Calculated properties

Compound & Space group & System & Theory & Remark & Result \\
\hline
Sn$_3$Pb$_3$S$_2$Se$_4$ & C2 & - & optB86b-vdW & doubtful: it includes the strain energy of another functional's geometry & formation energy per atom -0.5 eV/atom \\
Ti$_3$InN & Pm$\bar{3}$m & - & AM05 & without LO-TO splitting & highest phonon wavenumber at q = 0 (without LO–TO splitting) 604 cm⁻¹ \\
V$_3$GeS$_8$ & Immm & - & r²SCAN+D3(BJ) & - & DOS near E$_F$ (about ±0.4 eV) 0.397 states/eV per atom; spin polarisation of the electronic states near the Fermi level 72.54 %; maximum atom-resolved spin moment 1.432 μB \\
MgZn5O6 & P-3m1 & at 3 GPa & r²SCAN+D3(BJ)-ATM & - & ε$_s$ 19 \\
HfZrTiSe$_6$ & P312 & - & HSE06+D3(BJ) & - & calculated minimum vertical band gap 1.211 eV \\
SiGe & R$\bar{3}$m & +1% equibiaxial strain in (11$\bar{2}$0) & WC & - & ΔE vs. the undeformed cell 2.392 meV per atom; average in-plane normal stress (+ tensile, − compressive) 1.741 GPa \\
AsBr2La2 & C2/m, No. 12 & - & rVV10 & - & DOS near E$_F$ (about ±0.4 eV) 0.379 states/eV per atom; largest normal-mode wavenumber at the simulation cell's Brillouin-zone center 184.2 cm⁻¹ \\
Ca$_2$CO$_4$ & Pnma & - & r²SCAN & without LO-TO splitting & highest phonon wavenumber at q = 0 (without LO–TO splitting) 1045 cm⁻¹ \\